| Compound | Symmetry | Case | Functional | Result |
|---|---|---|---|---|
| BaHf4N6 | Cmcm | neutral N vacancy | r2SCAN meta-GGA | change of the net moment by a vacancy 0.00 μB |
| (021) Zn$_{3}$Cu$_{2}$Ca$_{3}$ surface | No. 63 | - | r2SCAN meta-GGA | work function 2.95 eV |
| AlSiP$_{3}$ | No. 62 | - | r2SCAN+rVV10 | magnetic moment 0.00 μB/atom |
| zinc-blende BeTe | - | - | r2SCAN meta-GGA | formation energy -0.47 eV/atom |
| Ti$_{5}$La$_{4}$Si$_{4}$O$_{22}$ | No. 12 | - | r2SCANh | calculated band gap 0.64 eV |
| Ti$_{2}$GeO$_{6}$ | No. 72 | V$_{O}^{×}$, μ_O at the O-rich limit | HSE06 hybrid DFT | formation energy 4.00 eV |
| BaCuSi2O6 | I4/mmm | - | r2SCAN meta-GGA | lowest optical vibration at Γ -23 cm⁻¹; highest vibration at Γ, without the longitudinal shift 1099 cm⁻¹ |
| (011) CoMgO$_{3}$ surface | No. 63 | - | r2SCAN meta-GGA | adsorption energy of H by r2SCAN -2.20 eV; adsorption energy of CH3 by r2SCAN -1.06 eV; adsorption energy of H less that of CH3 by r2SCAN -1.15 eV |